With r²SCAN+rVV10, we obtain for indium sulfide (In2S3) (P6_1) (for T = 600 K) a median free path (heat carriers) of 33 nm, a median speed (heat carriers) of 1.7 km/s and a median lifetime (heat carriers) of 18 ps.
Calculations on Mg2GaO5B (Pbam) (for T = 600 K) with r2SCAN yield a median free path (heat carriers) of 12 nm, a median speed (heat carriers) of 4.2 km/s and a median lifetime (heat carriers) of 2.7 ps.
Calculations on RbPbIO6 (P6322) (at 300 K) with r2SCAN yield a median free path (heat carriers) of 26 nm, a median speed (heat carriers) of 2.0 km/s and a median lifetime (heat carriers) of 12 ps.
Calculations on manganese oxide (Mn3O4) (Pbcm) (for T = 300 K) with r²SCAN+U yield a median free path (heat carriers) of 11 nm, a median speed (heat carriers) of 3.3 km/s and a median lifetime (heat carriers) of 3.4 ps.